Simulation summary

ordered LaPSe0.25S0.75 (Pmn21); PBE0 (remark: doubtful: it includes the strain energy of another functional's geometry); energy relative to the composition-weighted average of LaPS and LaPSe in their Pnma forms 3.954 meV/atom